Calculated properties

cubic Al$_2$CoFe [Fm$\bar{3}$m] | MS2 | DOS within ~0.2 eV of E$_F$: 0.419 states/eV per atom | mean carrier speed at the Fermi energy: 4.880 10⁵ m/s
TiNbMn2 [P4/mmm] | r²SCAN | DOS within ~0.2 eV of E$_F$: 0.554 states/eV per atom | mean carrier speed at the Fermi energy: 4.649 10⁵ m/s | spin polarisation of the electronic states near the Fermi level: -52.73 % | largest on-site spin moment: 0.829 Bohr magnetons